Computed values

MS0 predicts that a two-dimensional structure of ZrHfS4 has an EA of 5.11 eV. HSE gives the (010) facet of monoclinic Pb4SSe3 [C2/m] (10.7 Å film) an EA of 4.00 eV. DFT-LDA gives neutral V_Se (2-fold site) in tetragonal Al2Se3 [I41md] (30-atom cell, Al-rich) (remark: doubtful: it includes the strain energy of another functional's geometry) an energy of formation of 1.77 eV. GW (G0W0@r²SCAN) gives the (100) facet of orthorhombic HfCa2O4 [Pbam] (5.7 Å film) a calculated band gap E_g of 3.65 eV. r²SCAN gives tetragonal CuBO2 [I-42d] a length of lattice vector a of 4.326 angstrom and a cell parameter along the c axis of 6.856 angstrom. r²SCAN+rVV10+SOC gives a neutral Ag vacancy (5-fold site) in La2Ag3InAl4 [P-4m2] (30-atom cell) an electronic DOS in a window of about ±0.4 eV centered on the Fermi energy of 0.462 states/eV per atom. HSE gives the (100) facet of tetragonal AuV8 [I4/mmm] (17.7 Å film) (remark: doubtful: a missing or small moment may come from starting with too little spin, or none) an electronic DOS in a window of about ±0.2 eV centered on the Fermi energy of 0.802 states/eV per atom. r²SCAN gives neutral Al_Y (4-fold site) in orthorhombic Al2InY5 [Fmmm] (32-atom cell) an average outward movement of the atoms coordinating the defect site of -0.020 angstrom and a maximum host-atom displacement of 0.116 angstrom. GGA-PBEsol predicts that the (0001) facet of rhombohedral Al4Pt2Ru [R-3m] (13.7 Å film) has a surface formation energy of 1.65 J/m2. PBEsol+DMFT gives the (101) facet of tetragonal Al4FeMn [P4/mmm] (11.3 Å film) a largest local d moment surviving at long times in the paramagnet of 2.859 Bohr magnetons and a maximum instantaneous local moment of a d shell of 3.167 Bohr magnetons. r²SCAN predicts that triclinic AlInSe2 [P-1] has a formation energy from the elements of -0.79 eV per atom. r²SCAN+D3(BJ) predicts that I substituting for Te in ZrOTe [P4/nmm] (1 in 8) has a length of lattice vector a of 3.658 angstrom, a cell parameter along the c axis of 8.971 angstrom, a mean dopant–neighbour distance over the 12 closest atoms of 3.406 angstrom and a volume change per atom of 0.919 %.